Computed values

Q: What does AM05 give for cubic Y<sub>2</sub>AgSn (Fm-3m, No. 225)?
A: The calculated VBM–CBM gap is 0.00 eV.

Task: estimate the evGW0@PBEsol result for tetragonal Li<sub>3</sub>NbO<sub>4</sub> (I4/mmm, No. 139).
Answer: calculated VBM–CBM gap 3.22 eV